DFT results

- Y7AuO12 (P1), closely spaced dopants: hybrid DFT (HSE06) minimum Au–Au separation 3.872 Å